| crystal | space group | functional | remark | result |
|---|---|---|---|---|
| orthorhombic Ga3Al3P4Sb2 | Pmm2, No. 25 | PBEsol | doubtful | mean electronic relative permittivity 11.41; long-wavelength refractive index (mean over directions) 3.378 |
| monoclinic ordered Cs0.5Rb0.5ReN2F2 | C2, No. 5 | PBEsol | doubtful | mean electronic relative permittivity 6.241 |
| tetragonal Cs2PdHgCl6 | I4/mmm, No. 139 | LDA | - | mean electronic relative permittivity 4.411; long-wavelength refractive index (mean over directions) 2.100 |
| tetragonal ordered Hf0.25Zr0.25Ti0.5O2 | P-4m2, No. 115 | PBEsol | - | mean electronic relative permittivity 6.808 |